Computed values

Crystal & System & Functional & Remark & Result \\
\hline
vacancy on the C sublattice near the nitrided SiO₂/4H-SiC interface on the polar faces & 3.2 Å into the 4H-SiC from interface 2, the C face, (000-1), of 4H-SiC against nitrided SiO2, at a site bonded to 4 Si, Fermi level at the VBM of 4H-SiC, against graphite & r²SCAN & one site in one model; not converged with the cell's size; not checked against measurements & formation energy (charge +2) 1.73 eV \\
AlH₃F/D0_23-ZrAl₃(110) (Al-terminated) & - & optB88-vdW//rev-vdW-DF2 & the same calculation in rev-vdW-DF2 missed its lab check & formation energy (against Al(s), HF(g) and H2(g)) -2.69 eV \\
SiH₃SiHSiH₃ adsorbed on Ni-terminated δ-Ni₂Si(100) (axes b < a < c) precovered with 13.4 Si per nm² & 1.05 nm² cell & r2SCAN+rVV10//rev-vdW-DF2 & the same calculation in rev-vdW-DF2 missed its lab check on clean surfaces; the surface itself rearranges & formation energy (against SiH4(g) and H2(g)) -1.41 eV \\
SiF2CH3 adsorbed on Pt(111) & - & optB88-vdW//rev-vdW-DF2 & the same calculation in rev-vdW-DF2 missed its lab check & formation energy (against CH4(g), SiH4(g), HF(g) and H2(g)) -3.99 eV \\
V_O defect in the vicinity of the interface between Al₂O₃ and the Ga-terminated (001) surface of GaAs & 5.9 Å into the amorphous Al2O3 from interface 2, the lower cation-terminated (001) face of GaAs against Al2O3, at a site bonded to 3 Al, Fermi level at the VBM of GaAs, against O2 molecules & r²SCAN & one site in one model; not checked against measurements & formation energy (charge +1) 5.79 eV; formation energy (charge 0) 6.50 eV \\
SiH₃SiH₂SiH₂ surface species on the silicon termination of C54-TiSi₂(111) with N(CH₃)₂ preadsorbed at an areal density of 3.7 nm⁻² & 1.36 nm² cell & optB88-vdW//rev-vdW-DF2 & the same calculation in rev-vdW-DF2 missed its lab check on clean surfaces; the layer rearranges into a higher form than its reference, and a lower one may exist; an adsorbed state may be short-lived & formation energy (against SiH4(g) and H2(g)) -0.05 eV; change in adsorption energy from the clean surface (positive if weaker) 0.55 eV \\
interstitial H near the interface of amorphous Al2O3 on amorphous SiO2 & 3.0 Å into the amorphous Al2O3 from interface 1, bonded to 1 O at charge +1, bonded to 2 Al at charge -1, Fermi level at the VBM of amorphous Al2O3, against H2 molecules & r²SCAN & one site in one model; its depth differs with its charge; not checked against measurements & formation energy (charge +1) -2.15 eV \\
NH2 adsorbed on Ir(211) precovered with 1.6 acac per nm² & 1.82 nm² cell, acac: acetylacetonate & rev-vdW-DF2 & this method missed its lab check on clean surfaces; the layer has a lower arrangement that the search missed; the search may have missed a lower arrangement of the layer & formation energy (against NH3(g) and H2(g)) -1.15 eV \\
HCOO on F-precovered Mo(321) (10.8 F/nm²) & 1.11 nm² cell & rev-vdW-DF2 & this method missed its lab check on clean surfaces & formation energy (against H2O(g), CH4(g) and H2(g)) 1.04 eV; change in adsorption energy from the clean surface (positive if weaker) 1.47 eV \\
HCOO adsorbed on Ru(0001) precovered with trimethylenemethane at 2.9 per nm² & 1.02 nm² cell, tmm: trimethylenemethane & rev-vdW-DF2 & this method missed its lab check on clean surfaces & formation energy (against H2O(g), CH4(g) and H2(g)) 0.93 eV; change in adsorption energy from the clean surface (positive if weaker) 0.26 eV \\
H(ads) on NiSi(111) with Ni/Si termination and 5.2 I(ads) per nm² already present & 1.16 nm² cell & r2SCAN+rVV10//rev-vdW-DF2 & the same calculation in rev-vdW-DF2 missed its lab check on clean surfaces & formation energy (against H2(g)) -0.20 eV; change in adsorption energy from the clean surface (positive if weaker) 0.54 eV \\
an N vacancy near the interface of SiO2 on the polar faces of GaN & 5.9 Å into the GaN from interface 2, the N face, (000-1), of GaN against SiO2, at a site bonded to 4 Ga, Fermi level at the VBM of GaN, against N2 molecules & HISS & one site in one model; not converged with the cell's size; not checked against measurements & formation energy (charge +3) -0.61 eV \\
V_Al near the Al₀.₂₅Ga₀.₇₅N/GaN(0001) interface, with the Al₀.₂₅Ga₀.₇₅N pseudomorphic & 6.1 Å into the Al0.25Ga0.75N from interface 2, the N face, (000-1), of GaN against Al0.25Ga0.75N, at a site bonded to 4 N, Fermi level at the VBM of GaN, against fcc Al & HSE & one site in one model; a broken-symmetry spin state; a hybrid's energy for a metal is a doubtful reference; not checked against measurements & formation energy (charge +1) 9.08 eV \\
O vacancy in amorphous In–Sn–Zn–O with a cation ratio In:Sn:Zn of 3:1:2 & mean over 3 sites with 2 In + 1 Sn around the O site, Fermi level at the conduction band minimum, against ½O2 & HSE & a learned potential made the glass; not checked against measurements & formation energy (charge +2) 1.74 eV \\
CH adsorbed on the Si-terminated Mo₃Si(110) surface precovered with 17.7 Si atoms/nm² & 1.35 nm² cell & RPBE//rev-vdW-DF2 & the same calculation in rev-vdW-DF2 missed its lab check on clean surfaces; the surface itself rearranges; an adsorbed state may be short-lived; the search may have missed a lower arrangement of the layer & formation energy (against CH4(g) and H2(g)) 1.14 eV; change in adsorption energy from the clean surface (positive if weaker) -0.53 eV \\
V_As defect in the vicinity of the interface between HfO₂ and the Ga-terminated (001) surface of GaAs & 7.6 Å into the GaAs from interface 1, the upper cation-terminated (001) face of GaAs against HfO2, at a site bonded to 4 Ga, Fermi level at the VBM of GaAs, against grey As & HISS & one site in one model; includes a wider rearrangement of the stack; not checked against measurements & formation energy (charge -2) 6.63 eV \\
gallium vacancy near the interface of HfO₂ with the (0001) surface of GaN & 6.1 Å into the GaN from interface 1, the Ga face, (0001), of GaN against HfO2, at a site bonded to 4 N, Fermi level at the VBM of GaN, against α-Ga & HISS & one site in one model; a broken-symmetry spin state; a hybrid's energy for a metal is a doubtful reference; not checked against measurements & formation energy (charge +1) 6.70 eV \\
a Si vacancy near the interface of Al2O3 on 4H-SiC(0001) & 4.0 Å into the 4H-SiC from interface 2, the C face, (000-1), of 4H-SiC against Al2O3, at a site bonded to 4 C, Fermi level at the VBM of 4H-SiC, against Si & HISS & one site in one model; the defect moves or rebonds away from this site; includes a wider rearrangement of the stack; involves a charge that breaks a bond of the interface's own; not converged with the cell's size; not checked against measurements & formation energy (charge -2) 9.84 eV; formation energy (charge -3) 12.48 eV \\
AlH₂ adsorbate on Al/Cu-terminated θ-phase CuAl₂(101) & - & RPBE//rev-vdW-DF2 & the same calculation in rev-vdW-DF2 missed its lab check & formation energy (against Al(s) and H2(g)) 0.17 eV \\
SiH₂I* on Si-terminated IrSi(011) (b < a < c) at a preadsorbed I coverage of 8.3 nm⁻² & 1.57 nm² cell & optB88-vdW//rev-vdW-DF2 & the same calculation in rev-vdW-DF2 missed its lab check on clean surfaces; the layer rearranges into a higher form than its reference, and a lower one may exist; an adsorbed state may be short-lived & formation energy (against SiH4(g), HI(g) and H2(g)) -0.45 eV; change in adsorption energy from the clean surface (positive if weaker) 2.00 eV \\
interstitial O near the interface of amorphous HfO2 on amorphous InGa3Zn2O8 & 0.7 Å into the amorphous HfO2 from interface 1, bonded to 2 O at charge +2, bonded to 2 Hf + 2 Zn at charge -2, Fermi level at the VBM of amorphous InGa3Zn2O8, against O2 molecules & r²SCAN & one site in one model; not converged with the cell's size; not checked against measurements & formation energy (charge +2) -0.15 eV; formation energy (charge +1) 0.15 eV \\
C₂H₅* on Si-terminated HfSi(210) (cell axes b < c < a) & - & rev-vdW-DF2 & this method missed its lab check & formation energy (against CH4(g) and H2(g)) 1.13 eV \\
substitutional nitrogen (N_O) near the interface in an amorphous Al₂O₃-on-InGa₃Zn₂O₈ stack, both layers amorphous & 0.2 Å into the amorphous InGa3Zn2O8 from interface 1, at a site bonded to 1 Al + 1 Ga + 1 Zn, Fermi level at the VBM of amorphous InGa3Zn2O8, against N2 molecules and O2 molecules & HISS & one site in one model; a nearby site is lower; a lower state of another sort isn't counted; includes a wider rearrangement of the stack; not converged with the cell's size; an unsure charge correction; its depth differs with its charge; not checked against measurements & formation energy (charge +5) -5.85 eV \\
interstitial O in amorphous Ga-Zn oxide (Ga:Zn = 2:1) & at a site where it rests at charge 0 as a peroxide ion, with O bonded to Ga at 1.90 Å, and O bonded to Zn at 2.05 Å, Zn at 2.08 Å, Ga at 2.19 Å, Fermi level at the conduction band minimum, against ½O2 & DD-PBE0 & a learned potential made the glass; not checked against measurements, and a related check on crystals missed; one site in one model; includes a lasting rearrangement of the glass & formation energy (charge -2) -2.83 eV \\